{"formula": "InGa5AlSb7", "sg": "Cm", "case": "Se substituting for Sb (site 4 of 7), 1 in 21", "xc": "mBEEF", "remark": "doubtful: it includes the strain energy of another functional's geometry", "substitution energy [eV]": 0.12}
{"formula": "Bi1 La1 Te1", "sg": "Pnma", "case": "Zr on the La site (Zr_La), site fraction 1/8", "xc": "r2SCAN+SOC", "remark": "doubtful: it includes the strain energy of another functional's geometry", "substitution energy [eV]": 3.20}
{"formula": "(101)-oriented Ir3 Si1 surface", "sg": "I4/mcm", "case": "slab thickness = 10.9 Å", "xc": "PBEsol", "work function [eV]": 5.16}
{"formula": "Co5 Pt6 W1", "sg": "Cmmm", "xc": "PBEsol", "bulk modulus [GPa]": 262}
{"formula": "Au4 In1 Sr1", "sg": "F-43m", "xc": "PBEsol", "bulk modulus [GPa]": 99}
{"formula": "Mo1 Nb1 S2 Se2", "sg": "P-6m2", "case": "neutral Mo-site vacancy (V_Mo), 24-atom host supercell", "xc": "GFN1-xTB (tight binding)", "remark": "doubtful: it relaxed to a cell whose proportions differ from the given one's by over 8%", "density of states within about 0.4 eV of the Fermi level [states/eV per atom]": 0.832}
{"formula": "Co1 Rh8", "sg": "I4/mmm", "xc": "r2SCAN+rVV10", "remark": "not the ground state; doubtful", "net magnetic moment [μB per atom]": 0.28}
{"formula": "Co1 Mg3 Rh3 Ti1", "sg": "I2_12_12_1", "xc": "PBEsol", "density of states within about 0.4 eV of the Fermi level [states/eV per atom]": 0.613, "energy of mixing from Mg3TiRh4 and Mg3TiCo4 in the P4/mmm structure [meV/atom]": 5.003}
{"formula": "Ti3SnC", "sg": "P4/mbm", "case": "(100) surface, 11.8 Å film", "xc": "r2SCAN", "surface energy [J/m²]": 2.07}
{"formula": "Pb2MgGeSe3S", "sg": "Pmm2", "xc": "MN15", "remark": "doubtful: it includes the strain energy of another functional's geometry", "energy of mixing from Pb2MgGeS4 and Pb2MgGeSe4 in the Pmm2 structure [meV/atom]": 2.416}
{"formula": "Cu2 O1 Ti3", "sg": "P4_132", "case": "Ni on the Cu site (Ni_Cu), site fraction 1/8", "xc": "TM", "density of states within about 0.4 eV of the Fermi level [states/eV per atom]": 0.948}
{"formula": "BaPdAg2Ga4", "sg": "R-3m", "case": "Ni substituting for Pd, 1 in 4", "xc": "optB88-vdW", "density of states within about 0.4 eV of the Fermi level [states/eV per atom]": 0.410}
{"formula": "Ag6 Cu1", "sg": "R-3m", "xc": "PBEsol", "density of states within about 0.4 eV of the Fermi level [states/eV per atom]": 0.261}
{"formula": "ordered In0.8Al0.2N", "sg": "I-4m2", "case": "C on the N site (C_N) (site 3 of 3), site fraction 1/25", "xc": "LDA", "net spin moment of the cell [μB]": 0.998, "largest spin moment on one atom [μB]": 0.415}
{"formula": "Co2Ni3Cu", "sg": "P-3m1", "case": "(0001) surface, 12.1 Å film", "xc": "PBEsol", "surface energy [J/m²]": 2.09}
{"formula": "B5 Ga1 P6", "sg": "P1", "xc": "HSE06", "calculated widest gap near the Fermi level [eV]": 0.801, "calculated gap between filled and empty levels [eV]": 0.801}
{"formula": "ordered Hf0.6Ti0.4SSe", "sg": "Cm", "case": "nanosheet, 2 layers thick", "xc": "r2SCAN+D3(BJ)", "ionization potential [eV]": 5.85}
{"formula": "ordered Hf0.5Ti0.5Se2", "sg": "Imma", "case": "neutral interstitial F (F_i), vs. pure elements, 24 atoms/cell", "xc": "r2SCAN", "formation energy [eV]": -0.23}
{"formula": "Se10 Sn4 Ti1", "sg": "P-3m1", "case": "neutral Se-site vacancy (V_Se) (site 5 of 5), 45-atom host supercell", "xc": "r2SCAN+D3(BJ)", "mean outward shift of the defect site's first shell of neighbours [Å]": 0.055, "largest shift of a host atom [Å]": 0.588}
{"formula": "Ca2SnTe3", "sg": "Immm", "xc": "r2SCAN-L", "remark": "doubtful", "hole mass (harmonic mean over directions) [m_e]": 0.335}
{"formula": "MgGe2O3", "sg": "C2/m", "xc": "PBEsol", "calculated band gap [eV]": 1.87}
{"formula": "Fe2 Ni5 Pt2", "sg": "C2/m", "xc": "r2SCAN", "formation energy [eV per atom]": -0.09}
{"formula": "Hf2 S2 Se4 Zr1", "sg": "C2/m", "xc": "rVV10", "remark": "doubtful", "mean electron effective mass [electron masses]": 0.52}
{"formula": "ordered Hg0.5Zn0.5S", "case": "(110) thin film, ~8 Å thick, indexed on the ordered crystal's axes", "xc": "r2SCAN", "ionization potential [eV]": 6.05}
{"formula": "As4 Pd2 Sr1", "sg": "I4/mmm", "xc": "MACE-MPA-0 (machine-learned potential)", "formation energy [eV per atom]": -0.43}
{"formula": "Hg1 K1 Rb1 Te1", "sg": "F-43m", "case": "Li on the K site (Li_K), site fraction 1/8", "xc": "MS-B86bl", "remark": "doubtful: it includes the strain energy of another functional's geometry", "substitution energy [eV]": 0.55}
{"formula": "SnS", "sg": "P21/m", "xc": "rVV10", "calculated widest gap near the Fermi level [eV]": 0.522, "calculated gap between filled and empty levels [eV]": 0.522, "lab value": "SnS (Pnma): band gap 1.1 eV"}
{"formula": "(100)-oriented Cu2 Nb1 surface", "sg": "I4/mmm", "case": "slab thickness = 6.8 Å", "xc": "vdW-DF3-opt2", "work function [eV]": 4.60}
{"formula": "ZrTi2VSi8", "sg": "Amm2", "case": "neutral Si vacancy (next to 4 Si, 2 Ti and 2 V), 36-atom cell", "xc": "PBEsol", "density of states within about 0.4 eV of the Fermi level [states/eV per atom]": 0.329}
{"formula": "Zr3MoRh2", "sg": "P4/mmm", "case": "neutral Rh vacancy, 24-atom cell, from the pure elements", "xc": "SCAN", "remark": "doubtful: it includes the strain energy of another functional's geometry", "formation energy [eV]": 2.75}
{"formula": "Co5 Fe4 Ni7", "sg": "P2/m", "case": "Zn on the Fe site (Zn_Fe) (site 4 of 4), site fraction 1/8", "xc": "PBEsol", "substitution energy [eV]": -0.07}
{"formula": "ordered GaP0.25As0.5Sb0.25", "sg": "P-42m", "case": "Se on the As site (Se_As), site fraction 1/8", "xc": "PBEsol", "calculated gap between filled and empty levels [eV]": 0.000}